DFT results

Calculations on the complex formed by a substitutional Pt atom and a substitutional C atom in diamond cubic Si (space group Fd-3m, cubic) (net spin 0 μB at charge 0 and 1 μB at charge -1) with DD-r²SCAN (remark: such values missed their lab check) yield a vertical optical emission energy, conduction band to defect, charge 0 before capture of 0.13 eV, a vertical photoionisation energy for electron release from charge state -1 of 0.34 eV, a vertical optical emission energy, defect to valence band, charge -1 before capture of 0.81 eV and a vertical hole photoionization energy of the defect in charge state 0 of 1.02 eV.
With r²SCAN+rVV10, we obtain for an isolated Zr adatom at a close-packed step edge of Rh(100) (remark: this method missed its lab check on metal adatoms; the program warned about an electronic state; the slab's magnetism may be an artefact) an adsorption energy of the adatom attached to the step from the lower terrace, free-atom reference (negative = bound) of -8.620 eV.
With r²SCAN ΔSCF, we obtain for S on Ge's site next to interstitial F in diamond-cubic Ge (space group Fd-3m) (at the measured lattice, charge +1, atom: F with 1 Ge at 1.90 Å, part of the defect) (remark: such values missed their lab check, which had only other elements; one k-point can split like atoms by about 0.3 eV) a F 1s core-level binding energy shift relative to interstitial F in charge state -1 of 1.90 eV, an initial-state contribution to the F 1s core-level shift relative to interstitial F in charge state -1 of 1.65 eV and a final-state relaxation contribution to the F 1s BE shift (reference: F interstitial at charge -1) of 0.25 eV.
Calculations on an O atom (bonded to C, and to 3 Co of the surface) of intact adsorbed butanal on bare Co(0001) (coverage 1.19 per nm²) with PBEsol ΔSCF on r²SCAN+rVV10 geometries (remark: its lab check passed, but had no case like this) yield an O 1s BE (vs. EF, one-point calibration to experiment) of 531.61 eV.
Calculations on the reaction (O)2BCl* + H2O → (O)2B(OH)* + HCl (co-reactant's ligand exchange; following O-H* + BCl3 → O-BCl2* + HCl and then O-H* + O-BCl2* → (O)2BCl* + HCl; the grafted B is bonded to two O of the surface) on a-SiO2 slab with a surface OH concentration of 4.1 per nm² (1.45 nm² cell) with rev-vdW-DF2//r²SCAN+rVV10 (remark: r2SCAN+rVV10 missed its lab check on barriers; one patch of a glass that a learned potential made) yield an Ea (from the adsorbed state) of 0.38 eV, a ΔE‡ relative to separated reactants of -0.04 eV, a transition-state energy relative to the adsorbed products of 0.65 eV and an overall energy barrier including desorption (largest rise from any state to a subsequent one) of 0.38 eV.
Calculations on a Si dangling bond with N_3 back-bonding and an added H, near the Si3N4-on-GaN(1-100) interface (4.5 Å into the amorphous Si3N4 from interface 1) with r2SCAN (remark: one site in one model; shallow levels aren't counted; a lower structure may be missing) yield a most stable defect charge state with the Fermi energy at the valence-band maximum of GaN of 2 e and an equilibrium charge state with EF at the conduction band edge of GaN of 0.00 e.
Calculations on the TS of the protolysis TaBr5(g) + PH3(g) → Ta(PH2)Br4(g) + HBr(g) (singlet path) with ωB97X-D3(BJ) yield an abs(ν_imag) of 368 cm⁻¹ and a Hirshfeld charge of the first reactant fragment of 0.00 e.
With r²SCAN-D4/SMD//B3LYP-D4, we obtain for neutral Si–Ge bond hydrolysis in SiH2(GeH3)–GeH3 (SiGe cluster model) in water (2 further explicit waters, in pure water, direct path with no adduct) (remark: this method missed its lab check; the change with temperature is unreliable; rough, as its top isn't a saddle; ωB97M-V's barriers for Ge and SiGe are far above those from measured etch rates) a log10 of the reaction rate per bond in 1/s from the Eyring equation for pure water at 80 °C of -7.0 and a log10 of the reaction rate per bond in 1/s from the Eyring equation for pure water at 160 °C of -4.7.
Calculations on a Cl atom (bonded to Ti; accepting an H bond from O; one of 2 alike) of intact adsorbed TiCl4 on hydroxylated anatase TiO2(001), with 4.7 terminal OH per nm² (coverage 0.78 per nm²) with r²SCAN ΔSCF on r²SCAN+rVV10 geometries (remark: its lab check passed, but had no case like this; the real surface's full reconstruction is left out; a bond of the surface opens) yield a binding energy Eb of the chlorine 2p3/2 level with respect to the vacuum level of the surface without adsorbates (calibrated to one measured line) of 204.28 eV.
Calculations on randomly distributed Pt_Ru substitutional defects in Ru (space group P63/mmc, hexagonal) (3.1 per 100 lattice sites) with PBEsol yield a closest Pt···Pt contact of 2.67 Å, a minimum interatomic distance r_min for Pt-Ru pairs of 2.63 Å and a closest Ru···Ru contact of 2.57 Å.
With RPBE//r²SCAN+rVV10, we obtain for the removal of one surface atom as AsO(g) on GaAs(110) + 13.3 O/nm² (adsorbed on the bare surface) (1.35 nm² cell) (remark: not checked against measurements; a rebuilt layer, which a real surface needn't reach; an upper bound) a minimum removal energy over the sites sampled, any ligands coming from the surface of 3.37 eV.
With HSE06, we obtain for the complex formed by Cl substituting for O and Ca substituting for Ga in β-Ga2O3 (charge +2, spin 1, on the Ga site with 4 O at a mean 1.84 Å and the O site with 3 Ga at a mean 1.91 Å, about C1 symmetry, nucleus: Ga with 4 O at 1.81 to 1.89 Å, 1.89 Å from the atom with the most spin) a CQ(⁶⁹Ga) of 35.0 MHz, an EFG asymmetry parameter η of 0.68, a Voronoi atomic spin population ρ of -0.005 electrons, an integrated s spin density inside the atomic PAW sphere of -0.004 electrons, an atomic p spin population ρp (PAW sphere) of -0.010 electrons and a d-orbital spin population in the atom's PAW sphere of 0.005 electrons.
With HSE06, we obtain for interstitial N in Zn4SeS3 (space group P-43m, cubic) (an ordered alloy) (remark: a lower state may be missing; the host's gap may be too narrow; this method missed its lab check) a donor level (+/0) above Ev of 0.95 eV, a donor level (+/0) below Ec of 2.09 eV, an acceptor level (0/−) above Ev of 2.09 eV and an acceptor level (0/−) below Ec of 0.95 eV.
Calculations on the band of the bend of OH bonded to two Hf (the 4th highest in wavenumber of 7 such; one mode per cell) at the reacting site after the step O-HfCl3* + H2O → O-HfCl2(OH)* + HCl (earlier: HfCl4 binds at O-H and loses Cl as HCl) on amorphous HfO2 slab bearing 6.7 OH per square nanometer of surface (1.2 nm² cell) with rev-vdW-DF2 (remark: not checked against measurements; one small patch, and a learned potential made the glass; the product may have lower forms) yield an IR intensity per cell with the field normal to the surface of 50 km/mol.
With ωB97X-D3(BJ), we obtain for the product complex of the gas-phase silylation Cu(dmap)2 + SiHCl3 → Cu(SiCl3)(dmap) + Hdmap (doublet; Hdmap: 1-dimethylamino-2-propanol, dmap: 1-dimethylamino-2-propoxide) an entropy difference ΔS vs. free reactants (298 K, 1 bar) of -172.7 J/(mol K), a Hirshfeld charge of the first reactant fragment of 0.24 e and a Nα − Nβ on the first reactant fragment of 0.84.
Calculations on a Ga atom (bonded to 4 O at 1.82 to 1.87 Å; 1.8 Å from the defect's centre; 2.5 Å into the amorphous InGaZnO4 from the interface) at an O vacancy (charge +2; 3.9 Å into the amorphous InGaZnO4 from the interface) in a stack of amorphous Al2O3 film on amorphous InGaZnO4 with HSE06 ΔSCF (remark: atoms' shifts narrowly missed their lab check; one small model of the interface; includes a wider rearrangement of the stack; an unsure alignment) yield a core-level shift (CLS) of Ga 2p from its mean binding energy inside the pristine (defect-free) amorphous InGaZnO4 of -0.09 eV.
With LC-ωPBE-D3(BJ)/SMD//B3LYP-D4, we obtain for water-induced Si–O bond rupture in a low-κ organosilicate modeled as a Si(CH3)(OH)2-OH cluster in aqueous solution (3 further explicit waters, in pure water, associative path) (remark: this method missed its lab check) a ΔG‡ at 25 °C (maximum rise in G from the reactants or any prior minimum) of 116.1 kJ mol⁻¹ and a log10 of the reaction rate per bond in 1/s from the Eyring equation for pure water at 25 °C of -7.6.
Calculations on the dissociation of adsorbed SiHCl3 into adsorbed SiHCl2 and Cl on Br-covered, Si-terminated tetragonal MoSi2(112) (6.5 Br nm⁻²) (1.24 nm² cell) with rev-vdW-DF2 (remark: this method missed its lab check on clean surfaces' barriers; the surface itself rearranges; the layer rearranges into a lower form than its reference; the layer has a lower arrangement that the search missed; the barrier may be too high, as the path starts above the reactants' lowest state; counts from the reactant's rearranged layer; the top may be too high, as its layer is in a higher form than the reactant's) yield an energy barrier for the surface reaction from the adsorbed initial state of 2.16 eV.
With rev-vdW-DF2, we obtain for the reaction Ir(C2H4)2(acac)* → Ir(CH3C(O)CC(CH3)O)(C2H4)2* + H* on Ir(111) precovered with 11.2 Al per nm² (1.61 nm² cell, acac: acetylacetonate) (remark: this method missed its lab check on clean surfaces' barriers; the barrier may be too high, as the path starts above the reactants' lowest state; the surface itself rearranges; the search may have missed a lower arrangement of the layer; the clean surface's value is doubtful; it binds differently on the clean surface) a coverage-induced shift of the transition-state energy from its clean-surface value, both relative to the gas phase of 0.03 eV.
With r2SCAN, we obtain for an O atom (bonded to 1 In and 2 Ga; 2.99 Å from the defect) at an O vacancy holding one H (charge +1; as H on metal; the missing O was bonded to 1 In, 1 Ga and 1 Zn; nearest metals Ga at 1.8 Å, Zn at 1.9 Å, In at 2.3 Å, Ga at 3.2 Å and Ga at 3.5 Å) in amorphous In-Ga-Zn oxide (In:Ga:Zn = 3:2:1) (remark: not checked against measurements; a learned potential made the glass; without the cell's charged background, about 0.2 eV higher per unit of positive charge; with the core hole its sign may differ) an initial-state O 1s core-level shift (CLS) from the mean O binding energy in the defect-free film of 0.39 eV and an O 1s binding energy shift in the initial-state approximation, relative to the same atom without the defect of 0.09 eV.
With HSE06, we obtain for the complex formed by N substituting for O and Ga substituting for Al in α-Al2O3 (space group R-3c, rhombohedral) (charge +2, spin 1/2, about C1 symmetry, nucleus: Al with 5 O at 1.84 to 1.96 Å and 1 N at 2.10 Å, 2.1 Å from the atom with the most spin) a ²⁷Al nuclear quadrupole coupling constant (NQCC) of 4.72 MHz, an EFG asymmetry parameter η of 0.56, a Voronoi atomic spin population ρ of 0.004 electrons, an integrated s spin density inside the atomic PAW sphere of -0.002 electrons and a d-orbital spin population in the atom's PAW sphere of 0.002 electrons.
With LC-ωPBE-D3(BJ)/SMD//B3LYP-D4, we obtain for the reaction GeH2(GeH3)-GeH3 + HF2⁻ (Ge-Ge cleavage, aqueous, Ge cluster model) (4 further explicit waters, etchant at 1 mol/L, direct path with no adduct) (remark: this method missed its lab check; rough, as its top isn't a saddle; ωB97M-V's barriers for Ge and SiGe are far above those from measured etch rates) a ΔG‡ at 25 °C (maximum rise in G from the reactants or any prior minimum) of 161.3 kJ mol⁻¹ and a log10 of the reaction rate per bond in 1/s from the Eyring equation at 25 °C with 1 M etchant of -15.5.
With r²SCAN+rVV10//rev-vdW-DF2, we obtain for the sublimation Al2(C9H14N2)2(Me)2(s) → Al2(C9H14N2)2(Me)2(g) (C9H14N2 has SMILES CC(C)(C)[N-]Cc1ccc[n-]1) (molecular crystal, space group P21/c, 4 formula units per primitive cell) (remark: the same calculation in rev-vdW-DF2 missed its lab check on differences between like compounds) a sublimation energy excluding zero-point and thermal contributions of 145.8 kJ mol⁻¹ and a ΔH_sub(298 K) estimated as ΔE_static − 2RT of 140.8 kJ mol⁻¹.
Calculations on YPtGe2 (space group Immm, orthorhombic) (r2SCAN structure, axes a < b < c) with LAK yield a mean Fermi velocity vF of 6.32 ×10⁵ m/s.